r²SCAN run on amorphous In-Ga oxide (In:Ga = 1:2), O atom (bonded to 2 In and 2 Ga; 2.90 Å from the defect) at interstitial H (charge -1; as a hydroxyl; nearest metals In at 2.6 Å, In at 2.8 Å, Ga at 2.9 Å, Ga at 3.0 Å and Ga at 3.4 Å) (remark: such values missed their lab check; a learned potential made the glass; metals trap two of the electrons, and in HSE06 such forms are almost never as stable as charge +1; the sign means little, as η is near 1) finished: NQCC C_Q for ¹⁷O = 1.82 MHz, asymmetry parameter of the nuclear quadrupole interaction = 0.92
r2SCAN + T-matrix and Boltzmann transport run on B3 AlP, point defect W_Al, charge +1, 2 unpaired electrons, no free-carrier scattering, 1e20 defects/cm³ (remark: this method missed its lab check on dopants that give free carriers; leaves out scattering by the defect's spin or reorientation) finished: average mass-only phonon-defect scattering rate at 1 THz = 1.6 ns⁻¹, average mass-only phonon-defect scattering rate at 1.5 THz = 18 ns⁻¹, average mass-only phonon-defect scattering rate at 2 THz = 260 ns⁻¹, average mass-only phonon-defect scattering rate at 3 THz = 110 ns⁻¹, average mass-only phonon-defect scattering rate at 4 THz = 67 ns⁻¹, average mass-only phonon-defect scattering rate at 6 THz = 67 ns⁻¹
HSE06 run on lithium- and phosphorus-codoped wurtzite GaN, with 4.17% and 4.17% of cation sites occupied, respectively, stress-free, one quasi-random Ga44Li2P2N48 cell, single domain (remark: not checked against measurements) finished: piezoelectric modulus e33 = 0.74 C m⁻², piezoelectric modulus e31 = -0.40 C m⁻², piezoelectric modulus e15 = -0.28 C m⁻², effective piezoelectric stress coefficient e31,f of a clamped film = -0.58 C m⁻²
PBEsol run on Al(111)-supported Ta3 cluster, lowest form found, unreacted with the surface (remark: the same calculation in r2SCAN+rVV10 missed its lab check; includes a reaction with the surface) finished: detachment energy of one atom to an isolated adatom = 2.69 eV
RPBE on rescaled rev-vdW-DF2 geometries run on interstitial O in the Ru(10-10) subsurface, 1.4 O atoms/nm², most stable site up to 2.15 Å deep (remark: the same calculation in rev-vdW-DF2 missed its lab check on pure metals) finished: energy change on absorbing O from H2O(g) and releasing H2(g) (negative if energetically favourable) = 3.68 eV, energy relative to the adsorbed state O* = 3.75 eV
PBEsol on rescaled r2SCAN geometries (VASP) run on cubic InP in F-43m, Cd_In at the ISF on the (111) plane, charge -1 (remark: not checked against measurements; uncertain by about 0.005 eV from the potential step across the fault) finished: dopant segregation energy at the site closest to the fault plane, taken from the side of the polar fault with the lower dopant energy, negative values meaning segregation is favored = 0.028 eV, dopant segregation energy at the most favorable site near the fault, taken from the side of the polar fault with the lower dopant energy, negative values meaning segregation is favored = 0.007 eV
HSE06-D3(BJ)//r2SCAN+rVV10 run on hydroxylated monoclinic ZrO2 (-111) surface with a bridging OH density of 4.5 nm⁻², reaction O-H* + Ru(EtCp)2 → O-Ru(EtCp)* + EtCpH (Ru(EtCp)2 = bis(ethylcyclopentadienyl)ruthenium) at a full inhibitor layer of bis(dimethylamino)dimethylsilane (bound by SiMe2(NMe2)2 + H* → SiC4H12N* + C2H7N; 2.3 per nm²), less one molecule per cell,, 1.33 nm² cell (remark: not checked against measurements) finished: energy of the transition state with respect to the separated reactants = 1.55 eV, activation energy E_a referenced to the adsorbed state = 2.91 eV, transition-state energy difference between the inhibited and uninhibited surfaces (inhibited − uninhibited, each at its best site) = 0.77 eV, reaction energy with the products still adsorbed, referenced to the separated reactants = 0.72 eV, overall reaction energy, separated reactants to separated products = 0.81 eV
r²SCAN run on N_O in amorphous In-Zn oxide (In:Zn = 1:5), at an O site originally bonded to Zn at 1.96 Å, Zn at 1.98 Å, Zn at 2.00 Å, In at 2.23 Å (remark: a learned potential made the glass; not checked against measurements, and a related check on crystals missed; a single hole may be bound too weakly; one site in one model; in a larger cell the conduction band may take its electrons) finished: E_c − ε(0/-) = 0.20 eV, ε(0/-) − E_v = 0.66 eV
HSE06-D3(BJ)//r2SCAN+rVV10 run on bare, siloxane-bridged (0001) surface of α-quartz SiO2, reaction MeOH → OMe* + H* (dissociative adsorption), 1.44 nm² cell (remark: one edge is a state of the slab's back) finished: computed HOMO–LUMO gap of the thin slab before reaction (including surface states) = 7.71 eV, highest occupied level of the slab relative to the vacuum level before the reaction = -9.71 eV, vacuum-aligned lowest empty level of the slab before the surface reaction = -2.00 eV
rev-vdW-DF2 run on reaction Ta(N(CH3)2)2* → Ta(N(CH3)2)* + N(CH3)2* on N-terminated ε-TaN(10-11) (remark: this method puts whole depositions too far uphill) finished: Δ_rE for separately adsorbed species = 0.16 eV
r²SCAN run on amorphous InGaZnO4 (a-InGaZnO4), In atom (bonded to 5 O; to 6 O without the defect; 2.47 Å from the defect) at an O vacancy (charge 0; the missing O was bonded to 3 In and 1 Zn; nearest metals Zn at 1.6 Å, In at 2.0 Å, In at 2.3 Å, In at 2.5 Å and Zn at 3.0 Å) (remark: such values missed their lab check, which had only other elements; a learned potential made the glass) finished: C_Q (e²qQ/h) of ¹¹⁵In = 189 MHz, asymmetry parameter of the nuclear quadrupole interaction = 0.52
RPBE-D3//r2SCAN+rVV10 run on AlHMe2 adsorbed on bare Si(100), with buckled dimers (p(2×2)), coverage 0.85 per nm², reacted: split into AlCH4 (on Si) and CH3 (on Si), 1 Al-C bond opened (remark: the same calculation in r2SCAN+rVV10 missed its lab check; counts from the monomer, though the vapour can be largely dimers; other products may be lower) finished: reactive chemisorption energy, gas-phase reference (negative = exothermic) = -2.52 eV
HSE06 run on rutile GeO2 in P42/mnm, point defect B_i (remark: a lower state may be missing; this method missed its lab check) finished: maximum stable charge state, q_max = 3 e, lowest stable charge state = 0.00 e
PBE0-D3(BJ) run on gaseous Ti(CH2SiMe3)(NMe2)3 finished: molecular dipole moment = 1.98 D, energy of the highest-lying occupied molecular orbital = -6.22 eV, computed HOMO-LUMO energy gap = 5.67 eV, zero point energy = 1002.1 kJ/mol, S°_298 = 694 J/(mol K), harmonic wavenumber of the strongest infrared band = 2974 cm^-1
optB88-vdW//r2SCAN+rVV10 run on amorphous Al2O3 with 7.2 OH/nm², butyl(dimethylamino)dimethylsilane adsorbed, 2.22 nm² cell (remark: not checked against measurements; one patch of a glass that a learned potential made; the slab has a lower form) finished: molecular adsorption energy, E(surface + molecule) − E(surface) − E(molecule) = -1.59 eV
optB88-vdW//rev-vdW-DF2 run on reaction Ti(C2H5)(CH3)Cl2* + H* → Ti(CH3)Cl2* + C2H6* on Al-terminated Al3Ti(110) (remark: the same calculation in rev-vdW-DF2 missed its lab check) finished: activation barrier from reactants adsorbed at infinite separation = 0.83 eV
vdW-DF2 run on Ti(OMe)4 adsorbed on bare RuAl(110), coverage 1.00 per nm², intact (remark: the same calculation in r2SCAN+rVV10 missed its lab check; counts from the monomer, though the vapour can be largely dimers) finished: E_ad (negative values indicate attraction to the surface) = -1.63 eV
PBEsol run on coincidence interface of Pnma NiSi(010) with Ta-terminated WC-type TaN(0001), matched at 5:19 surface cells, rotated by 7.4°, TaN strained by 3.5% and -3% (remark: the same calculation in r2SCAN missed its lab check; an idealized interface; the partner is strained, as a thick film wouldn't be; a lower structure may exist) finished: work of adhesion, W_ad = 4.72 J m⁻², W_sep, each face keeping its interfacial atoms = 4.75 J m⁻²
transition-state theory on r2SCAN+rVV10 run on clean W(110) surface, reaction HfCpCl3 → Hf(C5H5)Cl2* + Cl* (HfCpCl3 = trichloro(cyclopentadienyl)hafnium) at a full inhibitor layer of butanethiol (bound by BuSH → C4H9* + S* + ½ H2; 2.7 per nm²), less one molecule per cell,, 1.48 nm² cell, gas at 10 Pa (remark: not checked against measurements; with estimated vibrations) finished: Arrhenius activation energy of the reaction from the adsorbed state at 250 °C = 0.41 eV, log10 A (s⁻¹), reaction from the adsorbed state, 250 °C = 13.1, log10(k/s⁻¹) from the adsorbed state at 250 °C = 9.2, base-10 logarithm of the reverse rate coefficient in s⁻¹ at 250 °C = 8.6, log10 of the forward rate per site in s⁻¹ at 250 °C, ignoring the reverse reaction = 4.1
r2SCAN+rVV10 run on amorphous Si3N4 with 4.3 NH2 and 4.3 NH per nm², Mo(CO)6 adsorbed on a full inhibitor layer of 2,2,6,6-tetramethyl-3,5-heptanedione (enol) (bound by Hthd + NH2* → C11H19O2* + NH3; 1.7 per nm²), less one molecule per cell,, 1.16 nm² cell (remark: not checked against measurements; one patch of a glass that a learned potential made; the reference layer relaxed to a lower form; the slab has a lower form) finished: molecular adsorption energy, E(surface + molecule) − E(surface) − E(molecule) = -0.66 eV
LAK on r2SCAN geometries run on amorphous In-Ga oxide (In:Ga = 1:5), In atom (bonded to 5 O at 2.04 to 2.16 Å), defect-free, quenched sample 2 (remark: such values missed their lab check, which had only other elements; a learned potential made the glass) finished: C_Q (e²qQ/h) of ¹¹⁵In = 284 MHz
LC-ωPBE-D3(BJ)/SMD//B3LYP-D4 run on H3PO4-mediated Si–N bond cleavage in the Si(NH2)F2-NHSiH3 cluster model of SiN_x in water, 3 further explicit waters, etchant at 1 mol/L, associative path (remark: this method missed its lab check; the vibrations don't confirm a saddle) finished: ΔG_TS1 relative to the sum of the isolated reactants (Si–O bond making, T = 25 °C) = 34.1 kJ/mol
r²SCAN run on wurtzite Al0.75Sc0.25N with La on 8.33% of the cation sites, (0001) film at +2% biaxial strain, one quasi-random Al32Sc12La4N48 cell, lowest unconstrained path found for polarization reversal in 48 formula units (remark: not checked against measurements) finished: polarization switching barrier = 48.3 meV per formula unit
harmonic transition-state theory on rev-vdW-DF2 run on *H2O → *OH + *H on the Co/Si-terminated CoSi(100) facet (remark: this method missed its lab check on barriers) finished: log10(k_1/s⁻¹), forward step, T = 200 °C = 4.9, log10(k_1/s⁻¹), forward step, T = 300 °C = 6.2, log10(k_1/s⁻¹), forward step, T = 400 °C = 7.1, log₁₀(k_−1/s⁻¹), reverse step, per site with θ = 1 for each reacting adsorbate, T = 300 °C = 2.6, log10 γ at 300 °C, γ = reaction probability per gas-surface collision = -3.9